{"formula": "Pm-3m BaZrO3(100) on Cmce Ba5Sb4(100)", "xc": "r2SCAN+rVV10", "ideal work of separation (W_sep) [J m⁻²]": 0.897, "smallest cross-interface atomic separation [Å]": 2.77, "interface dipole Δ [eV]": -1.74}
{"formula": "film of trigonal GaAsO4(0001) on rhombohedral Al2O3(0001), lattice match 2", "xc": "r2SCAN+rVV10", "ideal work of separation (W_sep) [J m⁻²]": 2.11, "smallest cross-interface atomic separation [Å]": 1.83, "interface dipole Δ [eV]": 0.00502}
{"formula": "film of rhombohedral LiCoO2(10-14) on hexagonal MoSe2(0001), lattice match 2", "xc": "r2SCAN+rVV10", "ideal work of separation (W_sep) [J m⁻²]": 0.555, "smallest cross-interface atomic separation [Å]": 2.67, "interface dipole Δ [eV]": 0.0795}
{"formula": "film of fcc Au(111) on rhombohedral MgCN2(11-20), lattice match 2", "xc": "r2SCAN+rVV10", "remark": "this method failed a lab check: work of separation", "ideal work of separation (W_sep) [J m⁻²]": 0.679}
{"formula": "F-43m AlAs(100) on I-4 ZnIn2Te4(100)", "xc": "r2SCAN+rVV10", "ideal work of separation (W_sep) [J m⁻²]": 1.40, "smallest cross-interface atomic separation [Å]": 2.40, "interface dipole Δ [eV]": 0.647}
{"formula": "film of cubic NaF(100) on cubic CdTe(100)", "xc": "r2SCAN+rVV10", "ideal work of separation (W_sep) [J m⁻²]": 0.312, "smallest cross-interface atomic separation [Å]": 2.38, "interface dipole Δ [eV]": -1.36}
{"formula": "film of cuprite Cu2O(110) on β-K2SO4(010)", "xc": "r2SCAN+rVV10", "ideal work of separation (W_sep) [J m⁻²]": 0.675, "smallest cross-interface atomic separation [Å]": 1.90, "interface dipole Δ [eV]": 1.61}
{"formula": "film of C15 YPt2(111) on α-Pt2Si(101)", "xc": "r2SCAN+rVV10", "ideal work of separation (W_sep) [J m⁻²]": 3.22, "smallest cross-interface atomic separation [Å]": 2.52, "Φ(YPt2) − Φ(Pt2Si) [eV]": -1.31}